{"compound": "HfZrO4", "space_group": "I41/a", "system": "neutral O vacancy, 24-atom cell", "method": "HSE06@PBE", "calculated largest gap near EF [eV]": 3.397, "calculated electronic gap between occupied and empty levels [eV]": 1.876}